Compound	Symmetry	Functional	Remark	Formation energy [eV per atom]
SnTi<sub>4</sub>C<sub>2</sub>Se	P-6m2	DFT (PBEsol)	-	-1.0
Rh-Al compound RhAl<sub>5</sub>	I4/mcm	HSE06 hybrid DFT	-	-0.6
In2GaPAs2	Imm2	PET-OMAD-S (machine-learned potential)	-	-0.2
Sn<sub>5</sub>Ge<sub>2</sub>Si<sub>3</sub>	Imm2	OFR2	doubtful: it includes the strain energy of another functional's geometry	0.1
Y2PdAg	Fm-3m	WC	-	-0.6
Ti-Pd-Au compound TiPdAu	I4mm	RPA@r2SCAN	doubtful: it includes the strain energy of another functional's geometry	-0.6
SnTeS4	P2/m	DFT-LDA	doubtful: it includes the strain energy of another functional's geometry	-0.3
Bi<sub>2</sub>ZnCuY<sub>2</sub>O<sub>2</sub>	P-4m2	r2SCAN+rVV10	-	-1.8
Cd3ZnSe2Te2	Amm2	PET-OMAD-S (machine-learned potential)	-	-0.5
Cs2I5Cl	R-3m	HSE06 hybrid DFT	-	-0.9
Ta<sub>2</sub>WZrC<sub>4</sub> (tantalum tungsten zirconium carbide)	Cmmm	HSE06 hybrid DFT	doubtful: it includes the strain energy of another functional's geometry	-0.6
Mg2Zn4S2TeSe3	C2	DFT-LDA	-	-0.8
Na2NbO3F	I4mm	r2SCAN meta-GGA	-	-2.7
NaK<sub>2</sub>AlF<sub>6</sub> (sodium potassium aluminum fluoride)	Fm-3m	DFT (PBEsol)	-	-3.2
Cu-Zn-Al compound Cu<sub>5</sub>ZnAl<sub>2</sub>	Cmmm	SevenNet-l3i5 (machine-learned potential)	doubtful: it relaxed to a cell whose proportions differ from the given one's by over 8%	-0.2
stannite SnCoAg<sub>2</sub>S<sub>4</sub>	-	PET-OMat-S (machine-learned potential)	not the ground state	-0.2